amorphous SiO2 slab terminated with OH at an areal density of 4.1 nm⁻², etch step (*O)3Si(OH) + H2O(g) → (*O)2Si(OH)2 + *OH (H2O breaking the Si-O back bond, with a neighbouring group of the surface as the proton's relay), four-coordinate Si site, Si-O = 1.59/1.62/1.64/1.65 Å in the initial state, 1.65 Å bond dissociates, 1.45 nm² periodic cell / HSE06-D3(BJ)//r²SCAN+rVV10 (remark: one patch of a glass that a learned potential made; one site of one small amorphous model; the surface is metastable, as it has a lower form) / calculated band gap of the thin slab before the reaction step, including surface states: 7.32 eV / energy of the highest occupied state of the initial slab, referenced to vacuum: -9.09 eV / energy of the lowest unoccupied state of the initial slab, referenced to vacuum: -1.78 eV / calculated gap between the highest occupied and lowest unoccupied levels of the thin slab at the TS, including surface states: 7.10 eV / calculated post-reaction thin-slab bandgap (products adsorbed, surface states included): 7.27 eV
H/Si(100)-(2×1) with H-Si-Si-H dimers, etch step (*Si)2(*SiH)SiF + HF(g) + H2O(g) → (*Si)2SiF2 + *SiH2 + H2O(g) (HF breaking the Si-Si dimer bond, with H2O as the proton's relay; biaxially strained by +2%), lateral cell size: 1.23 nm² / HSE06-D3(BJ)//r²SCAN+rVV10 (remark: its k-points omit Γ, so the gap may be too wide) / calculated band gap of the thin slab before the reaction step, including surface states: 2.05 eV / energy of the highest occupied state of the initial slab, referenced to vacuum: -5.87 eV / energy of the lowest unoccupied state of the initial slab, referenced to vacuum: -3.83 eV / calculated thin-slab E_gap incl. surface states after reaction and desorption of any volatile product: 2.11 eV / highest occupied eigenvalue of the reacted slab, referenced to the vacuum level, with no gas-phase products present: -5.87 eV / slab LUMO energy vs. vacuum after reaction, with any gas-phase product removed: -3.76 eV
amorphous Si3N4 with 4.3 NH2 and 4.3 NH per nm², etch step (*N)SiF3 + HF(g) → *NH + SiF4(g) (HF breaking the last Si-N back bond; once the site has reacted with 2 HF; the site also has a dative bond to *NH2), at the Si that starts bonded to F at 1.61, F at 1.61, F at 1.63, N at 1.73 and N at 2.15 Å, whose 1.73 Å bond breaks, 1.16 nm² cell / r²SCAN+rVV10 (remark: one patch of a glass that a learned potential made; one site of one small amorphous model; the saddle covers only part of the step; the surface is metastable, as it has a lower form) / calculated gap between the highest occupied and lowest unoccupied levels of the thin slab at the TS, including surface states: 4.02 eV